gas-phase dissociative ionization e⁻ + RhMeF2 → RhMeF + F⁺ + 2 e⁻ / PBE0-D3(BJ)//ωB97X-D3(BJ) (remark: not checked against measurements) / thermochemical onset at 0 K: 21.45 eV
transition state for the gas-phase protolysis reaction Ir(CH2CHCH2)(CO)3 + HI → IrI(CO)3 + CH3CHCH2, on the S = 0 spin surface / ωB97X-D3(BJ) / unsigned imaginary frequency νi: 191 cm-1 / Hirshfeld partial charge summed over the first reactant's atoms: -0.05 e
zinc-blende InAs (F-43m), Sc on In's site, neutral, 1e20 defects/cm³ / r2SCAN + T-matrix and Boltzmann transport (remark: this method missed its lab check; the host's gap nearly or wholly closes in this functional) / mean inverse phonon lifetime at 0.5 THz from defect-induced force-constant changes alone: 0.12 ns⁻¹ / mean inverse phonon lifetime at 1 THz from defect-induced force-constant changes alone: 4.1 ns⁻¹ / mean inverse phonon lifetime at 1.5 THz from defect-induced force-constant changes alone: 28 ns⁻¹ / mean inverse phonon lifetime at 2 THz from defect-induced force-constant changes alone: 19 ns⁻¹
supported Co_5 cluster on a single layer of WS2, most favorable lying-down configuration / r2SCAN+rVV10 (remark: the flat form isn't level) / shortest Co-Co distance in the cluster: 2.27 Å / shortest distance to a surface S atom: 2.06 Å / overall charge state of the cluster from Bader charge analysis: 1.09 e / cluster-projected net spin moment, Hirshfeld scheme: 9.1 Bohr magnetons / adhesion energy relative to the free cluster frozen in its supported geometry (positive = bound): 3.84 eV